We ran DFT-r2SCAN on a neutral B interstitial in Al5BN6 (space group R3) (48-atom cell, from the pure elements) (remark: doubtful: it includes the strain energy of another functional's geometry) and found that its defect formation enthalpy ΔHf is 4.7 eV.

When a neutral Al vacancy in In2AlGaO6 (space group R3, No. 146) (40-atom supercell, referenced to the pure elements) is calculated with SevenNet-0 (machine-learned potential), the defect formation enthalpy ΔHf is 11.0 eV.